[PET-OMat-S (machine-learned potential)] Ca2Au3P (R-3m) (remark: without LO-TO splitting): top optical phonon = 199 cm-1